Computed values

With hybrid DFT (HSE06), we obtain for the (100) surface of Cs₃VO₂S₂ (Imm2) (9.8 Å slab) a calculated energy band gap of 2.97 eV.
Calculations on the (112̄0) surface of Pb₄SnS₄Te (R3m) (6.3 Å slab) with DFT (PBEsol) (remark: doubtful: the cells may differ in a second way, such as a distortion that only some of them made, so their differences needn't come from the stated change) yield an electron affinity (EA) of 3.99 eV.
Calculations on the (001) surface of Ta₅Ru₆Ni (Immm) (12.8 Å slab) with hybrid DFT (HSE06) (remark: doubtful: it includes the strain energy of another functional's geometry) yield a surface energy γ of 2.87 J m-2.
With r²SCAN+D3(BJ), we obtain for a freestanding sheet of Bi₂In₂Sb₂Te₉ (Cm) (2L) (remark: doubtful) an ionisation energy of 5.21 eV.
Calculations on the (010) surface of YWN₃ (C2/m) (7.1 Å slab) with MS-PBEl yield an electron affinity (EA) of 3.41 eV.
With DFT (r2SCAN), we obtain for Sc2CuSe (P21/m) a density of states within about 0.4 eV of the Fermi energy of 0.647 states/eV per atom.
With WC, we obtain for an Y_La center (next to 1 Bi, 3 Sb and 2 Te) in La₆BiSb₃Te₂ (P1̄) (on 1 of 18 sublattice sites) (remark: doubtful: it includes the strain energy of another functional's geometry) an energy of substitution of 0.27 eV.
Calculations on a Cl_Te center (next to 3 Hg and 1 Mg) in MgHg₂STe₂ (Cm) (on 1 of 12 sublattice sites) with DFT (r2SCAN) yield a unit-cell edge length a of 14.70 Å, a length of lattice vector b of 4.520 Å, a unit cell dimension c of 6.269 Å, an average nearest-neighbor distance at the 4-coordinate dopant site of 3.059 Å and a lattice volume change on a per-atom basis of 0.558 %.
Calculations on a Cl_S center (site 3 of 4) in PtSTe (Pm) (on 1 of 16 sublattice sites) with r²SCAN+D3(BJ) yield a unit-cell edge length a of 6.542 Å, a length of lattice vector b of 3.784 Å, a unit cell dimension c of 10.73 Å, an average nearest-neighbor distance at the 3-coordinate dopant site of 2.615 Å and a lattice volume change on a per-atom basis of 0.917 %.
Calculations on the (110) surface of CaTi₂Ir₃ (P4/mmm) (8.6 Å slab) with r²SCAN+SOC (remark: doubtful: it includes the strain energy of another functional's geometry) yield a surface energy γ of 1.86 J m-2.
With optB88-vdW, we obtain for a neutral V_Te center (site 2 of 3) in Zn₈S₃Se₂Te₃ (Pm) (32 atoms/cell) a calculated largest gap near EF of 1.031 eV and a calculated occupied-unoccupied gap of 1.031 eV.
Calculations on a neutral V_La center (site 3 of 3) in La₇Ir₃ (P6₃mc) (40 atoms/cell) with r²SCAN+SOC yield a density of states within about 0.4 eV of the Fermi energy of 0.992 states/eV per atom.
Calculations on a neutral Te vacancy (site 2 of 4) in Cd4ZnSTe4 (Cm) (30-atom cell, from the pure elements) with SevenNet-l3i5 (machine-learned potential) yield a defect formation enthalpy ΔHf of 2.21 eV.
With rVV10, we obtain for the (111) surface of Ba₂OsH₆ (Fm3̄m) (4.6 Å slab) (remark: doubtful: it includes the strain energy of another functional's geometry) a surface energy γ of 0.53 J m-2.
Calculations on the (001) surface of ScAlN2 (P4/nmm) (8.4 Å film) with HSEsol yield an electron affinity (EA) of 1.81 eV.
With PET-MAD-S 1.6 (machine-learned potential), we obtain for Pd₅Au₃ (Cmmm) a Debye temperature ΘD from the average sound velocity of 212.1 K.